Computed values

[LDA] Rb2TeBrCl5 (I4mm) (remark: doubtful: the cell and its end members may not have kept one structure): ΔE_mix vs. Fm-3m Rb2TeCl6 and Fm-3m Rb2TeBr6 = 3.579 meV per atom